Calculated properties

Cd$_{2}$HgS$_{3}$ [P3m1], Zn incorporated on the Hg sublattice (site 2 of 2), 1-in-6 replacement / DFT-PBEsol / ΔE$_{sub}$ -1.19 eV
Zn$_{3}$S$_{2}$Se [P3m1], In incorporated on the Zn sublattice (site 6 of 6), 1-in-18 replacement / DFT-PBEsol (remark: doubtful: the cell isn't fully relaxed) / ΔE$_{sub}$ 1.79 eV
GaP (gallium(III) phosphide) [R$\bar{3}$m], Ge incorporated on the Ga sublattice, 1-in-26 replacement / DFT (r2SCAN) (remark: doubtful) / ΔE$_{sub}$ 1.33 eV
NiAs-type PtSn, Ga incorporated on the Pt sublattice, 1-in-16 replacement / SevenNet-0 (machine-learned potential) / ΔE$_{sub}$ 0.75 eV
Sn$_{6}$Ge$_{3}$Si$_{5}$ [P1], Bi incorporated on the Sn sublattice (site 5 of 6), 1-in-12 replacement / DFT-PBE / ΔE$_{sub}$ 0.54 eV
ordered W$_{0.375}$Mo$_{0.625}$N [Cm], Mn incorporated on the W sublattice (site 1 of 3), 1-in-6 replacement / MACE-MPA-0 (machine-learned potential) (remark: doubtful) / ΔE$_{sub}$ -0.28 eV
Pb$_{2}$SnSe$_{3}$ [P$\bar{3}$m1], Au incorporated on the Sn sublattice, 1-in-4 replacement / DFT-PBEsol (remark: doubtful: it includes the strain energy of another functional's geometry) / ΔE$_{sub}$ 1.63 eV
GaN (gallium(III) nitride) [Cmc2$_{1}$], C incorporated on the N sublattice, doped at 1 in 16, biaxially strained by +1.5% in the (11$\bar{2}$0) plane / MACE-MPA-0 (machine-learned potential) / ΔE$_{sub}$ 2.58 eV
Ta$_{6}$C$_{2}$N [P312], O incorporated on the C sublattice (site 1 of 2), 1-in-6 replacement / DFT-PBEsol / ΔE$_{sub}$ -1.75 eV
La (lanthanum metal) [I4/mmm], Zr on a lattice site, 1-in-36 replacement / DFT-PBEsol / ΔE$_{sub}$ 0.49 eV
ordered In$_{0.5}$Ga$_{0.5}$Se [R3m], Sb incorporated on the Se sublattice (next to 3 In), 1-in-14 replacement / PBEsol+D3 (remark: doubtful: it includes the strain energy of another functional's geometry) / ΔE$_{sub}$ 1.82 eV
Ta$_{2}$NbC$_{2}$ [R$\bar{3}$m], vanadium incorporated on the Ta sublattice, 1-in-14 replacement / PET-OMat-S (machine-learned potential) / ΔE$_{sub}$ 0.44 eV
WSiC$_{2}$ [P6$_{3}$mc], P incorporated on the C sublattice (4-fold site), 1-in-16 replacement / DFT (r2SCAN) (remark: doubtful: it includes the strain energy of another functional's geometry) / ΔE$_{sub}$ -0.48 eV
VMo$_{3}$Te$_{8}$ [Pm], P incorporated on the Te sublattice (site 4 of 8), 1-in-16 replacement / rVV10 / ΔE$_{sub}$ 0.30 eV
Pt5NiGe3Si [Amm2], Sb substituting for Ge (7-fold site), 1 in 9 / DFT-PBE (remark: doubtful: it includes the strain energy of another functional's geometry) / ΔE$_{sub}$ 0.90 eV
AlN (aluminium nitride), O incorporated on the N sublattice, doped at 1 in 18, biaxially strained by +0.75% in the (0001) plane / MACE-MPA-0 (machine-learned potential) / ΔE$_{sub}$ -1.97 eV
ordered Ba$_{0.5}$Sr$_{0.5}$TiO$_{3}$ [Amm2], Zr incorporated on the Ti sublattice, 1-in-6 replacement / DFT-PBEsol / ΔE$_{sub}$ -0.49 eV
ordered W$_{0.5}$Mo$_{0.5}$SeTe [P3m1], Nb incorporated on the W sublattice, 1-in-4 replacement / PET-OMAD-S (machine-learned potential) (remark: doubtful: it includes the strain energy of another functional's geometry) / ΔE$_{sub}$ -1.30 eV
Ta$_{2}$NbC$_{3}$ [P$\bar{3}$m1], W incorporated on the Nb sublattice, 1-in-4 replacement / r²SCAN+rVV10+SOC (remark: doubtful: it includes the strain energy of another functional's geometry) / ΔE$_{sub}$ 1.91 eV
β-NiGa, Si incorporated on the Ga sublattice, 1-in-16 replacement / DFT-PBE / ΔE$_{sub}$ -0.04 eV
NbMo$_{3}$Se$_{8}$ [Pmm2], Te incorporated on the Se sublattice (site 3 of 4), 1-in-16 replacement / rev-vdW-DF2 / ΔE$_{sub}$ 0.59 eV
GaB$_{5}$As$_{6}$ [Cm], Si incorporated on the As sublattice (site 5 of 6), 1-in-18 replacement / r²SCAN+D3(BJ) / ΔE$_{sub}$ 0.34 eV
PtCuAl$_{4}$ [I422], Sn incorporated on the Al sublattice, 1-in-16 replacement / PET-OMat-S (machine-learned potential) / ΔE$_{sub}$ 0.50 eV
ordered Zr$_{0.5}$Ti$_{0.5}$N [R$\bar{3}$m], Mo incorporated on the Ti sublattice, 1-in-7 replacement / MACE-MPA-0 (machine-learned potential) / ΔE$_{sub}$ 2.56 eV
ordered In$_{0.5}$Al$_{0.5}$Sb$_{0.5}$As$_{0.5}$ [P3m1], Zn incorporated on the In sublattice (next to 3 As and 1 Sb), 1-in-9 replacement / PET-OMAD-S (machine-learned potential) / ΔE$_{sub}$ 0.13 eV
ordered Ge$_{1.5}$Si$_{1.5}$N$_{4}$ [R3], C incorporated on the N sublattice (next to 3 Si), 1-in-16 replacement / DFT-PBE (remark: doubtful: it includes the strain energy of another functional's geometry) / ΔE$_{sub}$ 2.46 eV
In2GaAl3N6 [Cm], C substituting for N (next to 3 Al and 1 In), 1 in 18 / SevenNet-l3i5 (machine-learned potential) / ΔE$_{sub}$ 3.43 eV
tetragonal lanthanum carbide [I4/mmm], B incorporated on the C sublattice, 1-in-16 replacement / DFT-PBEsol / ΔE$_{sub}$ 0.82 eV
ordered In$_{0.75}$Ga$_{0.25}$N [P3m1], Sn incorporated on the Ga sublattice, 1-in-4 replacement / MACE-MPA-0 (machine-learned potential) / ΔE$_{sub}$ 1.17 eV
AuInGa [F-43m], Zn substituting for In, 1 in 8 / DFT-PBE (remark: doubtful: it includes the strain energy of another functional's geometry) / ΔE$_{sub}$ 0.08 eV
ZrNCl, I substituting for Cl in a sheet, 1 in 8 / DFT-PBEsol / ΔE$_{sub}$ 0.95 eV
θ-Al2Cu [I4/mcm], Cd substituting for Al, 1 in 16 / DFT-PBE / ΔE$_{sub}$ 0.65 eV